| Formula | Case | Method | Remark | Result |
|---|---|---|---|---|
| amorphous In-Zn-O with In:Zn = 1:2 | O atom (bonded to 1 In and 3 Zn at 1.94 to 2.16 Å), no defects, quench #3 | HSE06 on r2SCAN geometries | such values missed their lab check; a learned potential made the glass | NQCC C_Q for ¹⁷O -1.25 MHz |
| non-crystalline InGaZnO4 formed by cooling at 3 kelvin per picosecond | O atom (bonded to 2 In and 1 Zn; 3.94 Å from the defect) at an O vacancy (charge +2; the missing O was bonded to 3 Ga; nearest metals Ga at 1.6 Å, Ga at 2.1 Å, Ga at 2.7 Å, Ga at 2.7 Å and In at 3.2 Å) | HSE06 on r2SCAN geometries | such values missed their lab check; a learned potential made the glass; includes a lasting rearrangement of the glass | NQCC C_Q for ¹⁷O 6.45 MHz |
| amorphous In-Ga oxide (In:Ga = 1:5) | O atom (neighbours Ga at 1.90 Å (which has 4 O), Ga at 1.97 Å (3 O), In at 2.12 Å (6 O); 2.34 Å from the defect) at an O vacancy with one H 2.9 Å away (charge -1; as H on metal; the missing O was bonded to 4 Ga; the metals nearest to the vacant site are Ga at 1.4 Å, Ga at 1.5 Å, Ga at 2.4 Å, Ga at 3.5 Å and Ga at 3.8 Å) | LAK on r2SCAN geometries | such values missed their lab check; a learned potential made the glass; metals trap two of the electrons, and in HSE06 such forms are almost never as stable as charge +1 | NQCC C_Q for ¹⁷O 6.15 MHz; asymmetry parameter η of the electric field gradient tensor 0.53 |
| amorphous In-Ga-O with In:Ga = 1:2 | O atom (bonded to 3 Ga; 2.83 Å from the defect) at an O vacancy holding two H (charge 0; as two H on metals; the missing O was bonded to 3 Ga; nearest metals Ga at 1.9 Å, Ga at 2.3 Å, Ga at 2.7 Å, Ga at 3.0 Å and Ga at 3.3 Å) | LAK on r2SCAN geometries | such values missed their lab check; a learned potential made the glass; includes a lasting rearrangement of the glass | NQCC C_Q for ¹⁷O 5.04 MHz |
| amorphous oxide with a metal composition of In:Ga:Zn = 2:1:2 | O atom (bonded to 2 In, 1 Ga and 1 Zn; 3.37 Å from the defect) at an O vacancy (charge +2; the missing O was bonded to 3 In and 1 Zn; nearest metals Zn at 2.0 Å, In at 2.2 Å, In at 2.6 Å, Zn at 2.8 Å and In at 3.2 Å) | LAK on r2SCAN geometries | such values missed their lab check; a learned potential made the glass; the sign means little, as η is near 1 | NQCC C_Q for ¹⁷O -3.30 MHz |
| amorphous oxide with a metal composition of In:Ga:Zn = 3:2:1 | O atom (bonded to 1 Ga and 2 Zn; 3.80 Å from the defect) at an O vacancy (charge 0; the missing O was bonded to 2 In and 1 Ga; nearest metals In at 1.7 Å, In at 1.9 Å, Ga at 2.6 Å, Ga at 3.1 Å and Ga at 3.4 Å) | HSE06 on r2SCAN geometries | such values missed their lab check; a learned potential made the glass | NQCC C_Q for ¹⁷O 5.72 MHz |
| amorphous oxide with a metal composition of In:Ga:Zn = 2:3:1 | O atom (bonded to 2 Ga and 1 Zn; 2.86 Å from the defect) at an O vacancy holding one H (charge +1; as H on metal; the missing O was bonded to 2 In and 2 Ga; nearest metals Ga at 1.9 Å, In at 2.3 Å, Ga at 2.5 Å, In at 2.8 Å and Ga at 3.6 Å) | LAK on r2SCAN geometries | such values missed their lab check; a learned potential made the glass | NQCC C_Q for ¹⁷O 5.23 MHz |
| amorphous In-Zn-O with In:Zn = 2:1 | O atom (bonded to 2 In and 2 Zn; 3.02 Å from the defect) at an O vacancy (charge +2; the missing O was bonded to 3 In; nearest metals In at 2.0 Å, In at 2.3 Å, Zn at 3.3 Å, In at 3.3 Å and In at 3.6 Å) | LAK on r2SCAN geometries | such values missed their lab check; a learned potential made the glass; the structure isn't a minimum in HSE06; includes a lasting rearrangement of the glass | NQCC C_Q for ¹⁷O -2.09 MHz |
| amorphous oxide with a metal composition of In:Ga:Zn = 1:4:1 | O atom (bonded to 2 In and 2 Ga at 1.87 to 2.44 Å), no defects, quench #6 | HSE06 on r2SCAN geometries | such values missed their lab check; a learned potential made the glass | NQCC C_Q for ¹⁷O 3.15 MHz |
| amorphous In2O3 | O atom (bonded to 3 In at 2.04 to 2.11 Å) (the lower in coupling of 2 such), defect-free, quenched sample 7 | HSE06 on r2SCAN geometries | such values missed their lab check; a learned potential made the glass | NQCC C_Q for ¹⁷O 5.36 MHz |
| am-Ga2O3 | O atom (bonded to 3 Ga at 1.87 to 1.88 Å), no defects, quench #5 | r2SCAN meta-GGA | such values missed their lab check; a learned potential made the glass | NQCC C_Q for ¹⁷O 4.75 MHz; asymmetry parameter η of the electric field gradient tensor 0.31 |
| amorphous oxide with a metal composition of In:Ga:Zn = 1:3:2 | O atom (bonded to 2 In and 1 Ga; 2.67 Å from the defect) at an O vacancy (charge +2; the missing O was bonded to 2 In and 1 Ga; nearest metals In at 2.2 Å, Ga at 2.8 Å, In at 3.0 Å, Zn at 3.2 Å and Ga at 3.3 Å) | r2SCAN meta-GGA | such values missed their lab check; a learned potential made the glass; the sign means little, as η is near 1 | NQCC C_Q for ¹⁷O -2.57 MHz; asymmetry parameter η of the electric field gradient tensor 0.96 |
| amorphous In-Ga-Zn oxide (In:Ga:Zn = 1:3:6) | O atom (bonded to 1 In, 1 Ga and 2 Zn at 1.92 to 2.23 Å), defect-free, quenched sample 5 | HSE06 on r2SCAN geometries | such values missed their lab check; a learned potential made the glass | NQCC C_Q for ¹⁷O 3.22 MHz |
| amorphous In-Ga-Zn oxide (In:Ga:Zn = 2:1:3) | O atom (bonded to 2 In and 1 Ga; 3.62 Å from the defect) at interstitial H (charge +1; as a hydroxyl; nearest metals Ga at 2.5 Å, In at 2.5 Å, Ga at 2.8 Å, Zn at 2.9 Å and In at 2.9 Å) | r2SCAN meta-GGA | such values missed their lab check; a learned potential made the glass | NQCC C_Q for ¹⁷O 5.54 MHz; asymmetry parameter η of the electric field gradient tensor 0.38 |
| amorphous In-Ga-Zn oxide (In:Ga:Zn = 3:1:1) | O atom (bonded to 4 In at 2.08 to 2.28 Å), defect-free, quenched sample 8 | HSE06 on r2SCAN geometries | such values missed their lab check; a learned potential made the glass | NQCC C_Q for ¹⁷O -1.30 MHz |
| amorphous oxide with a metal composition of In:Ga:Zn = 2:1:1 | O atom (bonded to 3 In and 1 Ga; 3.28 Å from the defect) at an O vacancy holding two H (charge +2; as one H on metal and a hydroxyl; the missing O was bonded to 1 In, 2 Ga and 1 Zn; nearest metals Ga at 1.7 Å, Zn at 2.0 Å, In at 2.2 Å, Ga at 2.9 Å and In at 3.8 Å) | HSE06 on r2SCAN geometries | such values missed their lab check; a learned potential made the glass | NQCC C_Q for ¹⁷O -3.68 MHz |
| amorphous Ga-Zn oxide (Ga:Zn = 1:1) | O atom (bonded to 1 Ga and 3 Zn at 1.84 to 2.24 Å), defect-free, quenched sample 4 | HSE06 on r2SCAN geometries | such values missed their lab check; a learned potential made the glass; the sign means little, as η is near 1 | NQCC C_Q for ¹⁷O 3.32 MHz |
| amorphous Ga-Zn-O with Ga:Zn = 1:5 | O atom (bonded to 3 Ga; 2.76 Å from the defect) at interstitial H (charge -1; as H on metal; nearest metals Zn at 1.6 Å, Zn at 1.7 Å, Ga at 3.3 Å, Zn at 3.4 Å and Zn at 3.5 Å) | HSE06 on r2SCAN geometries | such values missed their lab check; a learned potential made the glass; usually not the lowest form at this charge; includes a lasting rearrangement of the glass | NQCC C_Q for ¹⁷O 5.11 MHz |
| amorphous In-Ga-Zn oxide (In:Ga:Zn = 3:1:2) | O atom (bonded to 3 In and 1 Zn; 3.09 Å from the defect) at interstitial H (charge -1; as H on metal; nearest metals Zn at 1.6 Å, Zn at 1.8 Å, Zn at 3.0 Å, Zn at 3.6 Å and Ga at 3.7 Å) | r2SCAN meta-GGA | such values missed their lab check; a learned potential made the glass; usually not the lowest form at this charge; includes a lasting rearrangement of the glass | NQCC C_Q for ¹⁷O -2.25 MHz; asymmetry parameter η of the electric field gradient tensor 0.55 |
| amorphous Ga-Zn oxide (Ga:Zn = 5:1) | O atom (bonded to 2 Ga and 1 Zn at 1.79 to 2.09 Å), defect-free, quenched sample 6 | r2SCAN meta-GGA | such values missed their lab check; a learned potential made the glass | NQCC C_Q for ¹⁷O 4.87 MHz; asymmetry parameter η of the electric field gradient tensor 0.75 |
| amorphous In-Zn-O with In:Zn = 1:3 | O atom (bonded to 3 In and 1 Zn; 2.89 Å from the defect) at an O vacancy with one H 2.5 Å away (charge -1; as H on metal; the missing O was bonded to 1 In and 3 Zn; the metals nearest to the vacant site are Zn at 1.5 Å, Zn at 1.7 Å, In at 2.1 Å, Zn at 2.1 Å and Zn at 3.1 Å) | r2SCAN meta-GGA | such values missed their lab check; a learned potential made the glass; it may ionize in a larger cell; metals trap two of the electrons, and in HSE06 such forms are almost never as stable as charge +1 | NQCC C_Q for ¹⁷O -2.72 MHz; asymmetry parameter η of the electric field gradient tensor 0.50 |
| amorphous In-Zn-O with In:Zn = 1:5 | O atom (bonded to 1 In and 3 Zn; 1.69 Å from the defect) at interstitial H (charge +1; as a hydroxyl; nearest metals Zn at 2.4 Å, Zn at 2.4 Å, Zn at 2.5 Å, Zn at 2.6 Å and Zn at 2.7 Å) | r2SCAN meta-GGA | such values missed their lab check; a learned potential made the glass; includes a lasting rearrangement of the glass | NQCC C_Q for ¹⁷O 0.80 MHz; asymmetry parameter η of the electric field gradient tensor 0.34 |
| amorphous oxide with a metal composition of In:Ga:Zn = 4:1:1 | O atom (bonded to 3 In; to 4 In without the defect; 3.08 Å from the defect) at an O vacancy holding one H (charge -1; as H on metal; the missing O was bonded to 2 In, 1 Ga and 1 Zn; nearest metals In at 1.7 Å, Ga at 1.8 Å, Zn at 2.3 Å, In at 2.5 Å and Zn at 3.8 Å) | LAK on r2SCAN geometries | such values missed their lab check; a learned potential made the glass; metals trap two of the electrons, and in HSE06 such forms are almost never as stable as charge +1 | NQCC C_Q for ¹⁷O 1.61 MHz |
| amorphous oxide with a metal composition of In:Ga:Zn = 1:1:4 | O atom (bonded to 1 In, 1 Ga and 2 Zn; 3.91 Å from the defect) at an O vacancy holding one H (charge +1; as H on metal; the missing O was bonded to 2 In and 2 Zn; nearest metals In at 1.9 Å, Zn at 2.0 Å, Zn at 2.2 Å, In at 3.0 Å and Ga at 3.0 Å) | LAK on r2SCAN geometries | such values missed their lab check; a learned potential made the glass | NQCC C_Q for ¹⁷O 2.94 MHz |
| amorphous In-Zn oxide (In:Zn = 5:1) | O atom (bonded to 4 In; 3.42 Å from the defect) at an O vacancy with one H 3.7 Å away (charge -1; as H on metal; the missing O was bonded to 3 In; the metals nearest to the vacant site are In at 1.9 Å, In at 2.0 Å, In at 2.4 Å, In at 2.7 Å and Zn at 4.0 Å) | LAK on r2SCAN geometries | such values missed their lab check; a learned potential made the glass; the structure isn't a minimum in HSE06; it may ionize in a larger cell; metals trap two of the electrons, and in HSE06 such forms are almost never as stable as charge +1 | NQCC C_Q for ¹⁷O 1.14 MHz |
| amorphous In-Zn-O with In:Zn = 1:1 | O atom (bonded to 2 In and 2 Zn; 2.98 Å from the defect) at an O vacancy (charge +2; the missing O was bonded to 2 In and 2 Zn; nearest metals In at 2.1 Å, In at 2.2 Å, Zn at 2.4 Å, Zn at 2.7 Å and Zn at 3.3 Å) | r2SCAN meta-GGA | such values missed their lab check; a learned potential made the glass | NQCC C_Q for ¹⁷O 2.15 MHz; asymmetry parameter η of the electric field gradient tensor 0.79 |
| amorphous Ga-Zn oxide (Ga:Zn = 1:2) | O atom (bonded to 2 Ga and 1 Zn; 2.84 Å from the defect) at an O vacancy holding two H (charge 0; as two H on metals; the missing O was bonded to 1 Ga and 3 Zn; nearest metals Ga at 1.8 Å, Zn at 2.1 Å, Zn at 2.2 Å, Zn at 3.1 Å and Zn at 3.2 Å) | r2SCAN meta-GGA | such values missed their lab check; a learned potential made the glass; includes a lasting rearrangement of the glass | NQCC C_Q for ¹⁷O 5.17 MHz; asymmetry parameter η of the electric field gradient tensor 0.15 |
| amorphous Ga-Zn-O with Ga:Zn = 2:1 | O atom (bonded to 3 Ga at 1.86 to 1.88 Å) (the 2nd highest in coupling of 3 such), no defects, quench #8 | HSE06 on r2SCAN geometries | such values missed their lab check; a learned potential made the glass | NQCC C_Q for ¹⁷O 5.75 MHz |
| amorphous In-Ga-Zn oxide (In:Ga:Zn = 5:1:6) | O atom (bonded to 3 In and 1 Zn; 3.81 Å from the defect) at an O vacancy holding one H (charge -1; as H on metal; the missing O was bonded to 2 In and 1 Ga; nearest metals Ga at 1.6 Å, In at 1.7 Å, In at 2.4 Å, Zn at 3.3 Å and Zn at 3.7 Å) | HSE06 on r2SCAN geometries | such values missed their lab check; a learned potential made the glass; it may ionize in a larger cell; metals trap two of the electrons, and in HSE06 such forms are almost never as stable as charge +1 | NQCC C_Q for ¹⁷O 1.99 MHz |